Calculated properties

Formula & Space group & System & Method & Remark & Result \\
\hline
HfZr3S6Se2 & P2/m & V substituting for Zr (site 3 of 3), 1 in 6 & HSE06+D3(BJ) & doubtful & calculated largest spacing between adjacent energy levels near the Fermi level 0.536 eV \\
KCsO & C2/m & neutral K antisite on the Cs site (K$_{Cs}$), simulation box of 36 atoms & hybrid DFT (HSE06) & - & calculated largest spacing between adjacent energy levels near the Fermi level 1.627 eV; calculated HOMO-LUMO gap 1.627 eV \\